Simulation summary

r²SCAN+U predicts that CaFeRuO$_4$ (space group P2$_1$/c) has an energy above competing phases of 59 meV/atom.
r2SCAN meta-GGA gives LaCu$_2$InO$_5$ (space group P1) an energy above competing phases of 52 meV/atom.
r²SCAN+rVV10 predicts that Th2CoC2 (space group I4/mmm) has an energy above competing phases of -31 meV/atom and a states at Fermi level of 0.38 per eV per atom.
r²SCAN+D4 gives As$_2$TeSe$_2$ (space group R$\bar{3}$m) an energy above competing phases of 131 meV/atom and a states at Fermi level of 0.02 per eV per atom.
r²SCAN+U+rVV10 gives FeBr$_2$ (space group Pnma) an energy above competing phases of 20 meV/atom.
r²SCAN+rVV10 predicts that ZnRh$_2$SnO$_6$ (space group Cm) has an energy above competing phases of 42 meV/atom.
r2SCAN meta-GGA predicts that AuInSe2 (space group P42/m) (remark: with spin-orbit coupling) has an energy above competing phases of 33 meV/atom.
r2SCAN meta-GGA predicts that Sr$_3$Nb$_2$CS$_4$ (space group P2/c) has an energy above competing phases of 77 meV/atom, a cohesive energy of 5.55 eV/atom and a states at Fermi level of 0.18 per eV per atom.